Computed values

[r²SCANh] MgCdZn3S5 (space group R3m), +2% uniaxial strain along [1-100]: calculated band gap = 2.85 eV
[r2SCAN] As1 B1 Bi3 Ga3 (space group #8): calculated band gap = 0.00 eV
[r²SCAN+rVV10] La2 O1 (space group #186): calculated band gap = 0.00 eV
[OFR2] ordered Mg₀.₅Zn₀.₂₅Cd₀.₂₅Te (space group #6), (001)-plane biaxial strain: +2.4%, cell clamped out of plane: calculated band gap = 1.59 eV
[WC] TiCo2Ga (space group Fm-3m), +1.5% biaxial strain in the (001) plane: calculated band gap = 0.00 eV
[HSE06] Li5CuO2Te (space group P4/mmm): calculated band gap = 2.28 eV
[HSE06] Au1 Cu2 P1 Se4 (space group #121): calculated band gap = 0.89 eV
[optB88-vdW] In1 Ru3 Si2 (space group #123): calculated band gap = 0.00 eV
[LDA] Ag2 O1 (space group #136): calculated band gap = 0.00 eV [experiment: Ag2 O1 (Pn-3m): band gap = 1.4 eV (direct, approximate)]
[HSE06] Sr2AlO4 (space group I4/mmm): calculated band gap = 0.00 eV
[LDA] TiCu3 (space group P4/mmm): calculated band gap = 0.00 eV
[evGW0@r²SCAN] Br3 Cs2 I1 Mg1 (space group #71): calculated band gap = 5.98 eV